First-principles data

Task: estimate the DFT-PBEsol result for Al substituting for Si at the Σ5 (310)[001] symmetric tilt grain boundary in fluorite CoSi2 (1.12 solute atoms per nm²) (remark: not checked against measurements; a lower structure may exist).
Answer: minimum E_seg with respect to an equivalent bulk CoSi2 site (negative if bound) -0.57 eV